When interstitial Rh in amorphous Ge2As3Se5 (for q = 0, averaged over cells with only the lowest-energy site of each counted) is calculated with r²SCAN+rVV10 on r²SCAN geometries (remark: not checked against measurements; a learned potential made the glass; charge or spin leaves the guest in some cells; the guest binds to a flaw of the glass in some cells; the glass settled further in some cells), the solution energy (against bulk Rh) is -0.08 eV and the solution energy (against a free Rh atom) is -5.86 eV.
When lanthanum at the aluminum position (LaAl) in AlTi2N [P63/mmc] is calculated with optB86b-vdW on r²SCAN geometries (remark: not checked against measurements), the solution energy (against bulk La and bulk Al) is 2.77 eV.
When niobium at the nickel position (NbNi) in Ni3Si [Pm-3m] (element-rich limits at μ_i = μ_i(pure element) or where a vacancy formation energy reaches zero, other compounds neglected) is calculated with r2SCAN (remark: not checked against measurements), the solution energy (Ni-rich, Nb from bulk Nb) is 1.25 eV and the solution energy (Si-rich, Nb from bulk Nb) is 0.67 eV.
When interstitial F in Nb4N3 [I4/mmm] (most stable site, F takes a site of N and pushes that atom out, F next to 6 Nb and 6 N, host N displaced off the lattice sites, F taken from F2 gas) is calculated with r2SCAN (remark: not checked against measurements; the lowest interstitial has a host atom off its site, which may take a high barrier to reach), the solution energy (without zero-point energy) is -1.15 eV and the solution energy (with zero-point energy) is -1.14 eV.
When rhodium at the titanium position (RhTi) in TiSi [Pnma] is calculated with PBEsol on r²SCAN geometries (remark: not checked against measurements), the solution energy (against bulk Rh and bulk Ti) is 1.36 eV.
We ran PBEsol on rescaled r²SCAN geometries on chlorine at an interstitial site (Cl_i) in W2C [P-31m] (most favorable position, Cl surrounded by 8 C and 6 W atoms, with respect to Cl in gaseous Cl2) (remark: not checked against measurements) and found that its solution energy (without zero-point energy) is 5.21 eV and its solution energy (with zero-point energy from r2SCAN) is 5.25 eV.
When scandium at the gold position (ScAu) in Al2Au [Fm-3m] is calculated with r2SCAN (remark: not checked against measurements), the solution energy (against bulk Sc and bulk Au) is 3.10 eV.
When hafnium at the molybdenum position (HfMo) in Mo2N [I41/amd] is calculated with RPBE on r²SCAN geometries (remark: not checked against measurements; the host's order may not be its lowest; the perfect host can distort, which makes this less sure; may not be converged with the cell's size), the solution energy (against bulk Hf and bulk Mo) is -1.91 eV.
When an extra Ag atom in hydrogenated amorphous silicon nitride (SiN:H) with 20% H (charge +2, Fermi level at mid-gap, mean over cells' lowest sites) is calculated with PBEsol on r²SCAN geometries (remark: not checked against measurements; the glass is a bond-switching model; charge or spin leaves the guest in some cells; the glass settled further in some cells; the guest binds to a flaw of the glass in some cells), the solution energy (against bulk Ag) is 4.05 eV and the solution energy (against a free Ag atom) is 0.96 eV.
When sodium at the vanadium position (Na_V) in V2N [P-31m] (element-rich limits at μ_i = μ_i(pure element) or where a vacancy formation energy reaches zero, other compounds neglected) is calculated with PBEsol on r²SCAN geometries (remark: not checked against measurements), the solution energy (V-rich, Na from bulk Na) is 3.69 eV and the solution energy (N-rich, Na from bulk Na) is 2.00 eV.
When an extra B atom in amorphous TiSi (relaxed from the largest voids, mean over sites) is calculated with r2SCAN (remark: not checked against measurements; a learned potential made the glass; the glass settled further at some sites), the solution energy (against bulk B) is 0.04 eV.
We ran r2SCAN on titanium at an interstitial site (Ti_i) in IrSi [Pnma] (remark: not checked against measurements; it pushes an atom of Ir off its site) and found that its solution energy (against bulk Ti) is 0.99 eV.
We ran r2SCAN on C bound to the Rh vacancy in RhSi [Pnma] (C coordinated by 4 Si + 1 Rh, Si host atoms displaced from ideal positions, incl. vacancy formation energy, references: diamond for C, pure Rh for the removed atom) (remark: not checked against measurements) and found that its solution energy (without zero-point energy) is 4.43 eV.
We ran HSE06 on r²SCAN geometries on interstitial Zn in amorphous SiBCN containing 8% H (for q = 0, averaged over cells with only the lowest-energy site of each counted) (remark: not checked against measurements; the glass is a bond-switching model; the guest binds to a flaw of the glass in some cells; the glass settled further in some cells) and found that its solution energy (against a free Zn atom) is -2.15 eV.
We ran r2SCAN on tungsten at the aluminum position (WAl) in Al3Ni2 [P-3m1] (lowest-energy inequivalent site) (remark: not checked against measurements) and found that its solution energy (against bulk W and bulk Al) is 2.58 eV.
We ran RPBE on rescaled r²SCAN geometries on fluorine at an interstitial site (F_i) in Ta5N6 [P63/mcm] (most favorable position, F surrounded by 6 N and 2 Ta atoms, with respect to F in gaseous F2) (remark: not checked against measurements; the real crystal is probably full of vacancies, unlike this ideal one) and found that its solution energy (without zero-point energy) is 0.40 eV and its solution energy (with zero-point energy from r2SCAN) is 0.44 eV.
When titanium at the zirconium position (TiZr) in ZrC [Fm-3m] (element-rich limits at μ_i = μ_i(pure element) or where a vacancy formation energy reaches zero, other compounds neglected) is calculated with PBEsol on r²SCAN geometries (remark: not checked against measurements), the solution energy (Zr-rich, Ti from bulk Ti) is -0.32 eV and the solution energy (C-rich, Ti from bulk Ti) is -1.29 eV.
When gallium at the nitrogen position (GaN) in ZrN [Fm-3m] (element-rich limits at μ_i = μ_i(pure element) or where a vacancy formation energy reaches zero, other compounds neglected) is calculated with RPBE on r²SCAN geometries (remark: not checked against measurements), the solution energy (Zr-rich, Ga from bulk Ga) is 3.27 eV and the solution energy (N-rich, Ga from bulk Ga) is 5.24 eV.
When an extra Ga atom in densified amorphous SiO2 (charge +1, Fermi level at mid-gap, mean over cells' lowest sites) is calculated with PBEsol on r²SCAN geometries (remark: not checked against measurements; the glass is a bond-switching model), the solution energy (against bulk Ga) is 0.97 eV and the solution energy (against a free Ga atom) is -2.10 eV.
When V on Ti's site in TiC [Fm-3m] (rich limits set by the pure elements or spontaneous vacancies, ignoring other compounds) is calculated with optB86b-vdW on r²SCAN geometries (remark: not checked against measurements), the solution energy (Ti-rich, V from bulk V) is -0.35 eV and the solution energy (C-rich, V from bulk V) is -1.22 eV.
When gallium at the titanium position (GaTi) in Ti5Si3 [P63/mcm] (lowest-energy inequivalent site) is calculated with RPBE on r²SCAN geometries (remark: not checked against measurements), the solution energy (against bulk Ga and bulk Ti) is 1.71 eV.
When an extra K atom in amorphous Ta39Al14N47 (relaxed from the largest voids, mean over sites) is calculated with PBEsol on r²SCAN geometries (remark: not checked against measurements; a learned potential made the glass), the solution energy (against bulk K) is 1.96 eV.
We ran optB86b-vdW on r²SCAN geometries on Rh on Al's site in TiAl3 [I4/mmm] (the lowest of the inequivalent sites, rich limits set by the pure elements or spontaneous vacancies, ignoring other compounds) (remark: not checked against measurements) and found that its solution energy (Ti-rich, Rh from bulk Rh) is -0.74 eV and its solution energy (Al-rich, Rh from bulk Rh) is -0.20 eV.
We ran r2SCAN on an extra Rh atom in hydrogenated amorphous carbon (a-C:H) with 36% H (charge -1, Fermi level at mid-gap, mean over cells' lowest sites) (remark: not checked against measurements; the glass is a bond-switching model; the glass settled further in some cells) and found that its solution energy (against bulk Rh) is 2.20 eV and its solution energy (against a free Rh atom) is -3.21 eV.
We ran r2SCAN on oxygen at an interstitial site (O_i) in VSi2 [P6222] (lowest-energy site, O coordinated by 2 Si and 2 V, O from H2O with H2 as by-product) (remark: not checked against measurements) and found that its solution energy (without zero-point energy) is 2.66 eV and its solution energy (with zero-point energy) is 2.47 eV.
When rhenium at an interstitial site (Re_i) in MoSi2 [I4/mmm] is calculated with PBEsol on r²SCAN geometries (remark: not checked against measurements; may not be converged with the cell's size; it pushes an atom of Mo off its site), the solution energy (against bulk Re) is 7.61 eV.
When boron at an interstitial site (B_i) in TiSi2 [Cmcm] (minimum-energy position, 3 Si and 2 Ti around B, α-B (rhombohedral) as the reservoir) is calculated with RPBE on rescaled r²SCAN geometries (remark: not checked against measurements), the solution energy (without zero-point energy) is 2.17 eV.
We ran HSE06 on r²SCAN geometries on an extra Ge atom in organosilicate glass (SiCOH) with one methyl group to three Si (charge 0, mean over cells' lowest sites) (remark: not checked against measurements; the glass is a bond-switching model) and found that its solution energy (against a free Ge atom) is -1.56 eV.
We ran r2SCAN on Ar bound to the Al vacancy in AlMo3 [Pm-3n] (Ar coordinated by 12 Mo, vacancy formation energy included, Ar referenced to Ar gas and removed Al to elemental Al) (remark: not checked against measurements) and found that its solution energy (without zero-point energy) is 10.31 eV and its solution energy (with zero-point energy) is 10.33 eV.
We ran RPBE on r²SCAN geometries on osmium at the silicon position (OsSi) in NbSi2 [P6222] (element-rich limits at μ_i = μ_i(pure element) or where a vacancy formation energy reaches zero, other compounds neglected) (remark: not checked against measurements) and found that its solution energy (Nb-rich, Os from bulk Os) is 1.38 eV and its solution energy (Si-rich, Os from bulk Os) is 2.17 eV.
We ran r2SCAN on antimony at an interstitial site (Sb_i) in WC [P-6m2] (remark: not checked against measurements; it pushes an atom of C off its site) and found that its solution energy (against bulk Sb) is 13.22 eV.
We ran r2SCAN on In on C's site in Ta2AlC [P63/mmc] (remark: not checked against measurements) and found that its solution energy (against bulk In and diamond) is 9.72 eV.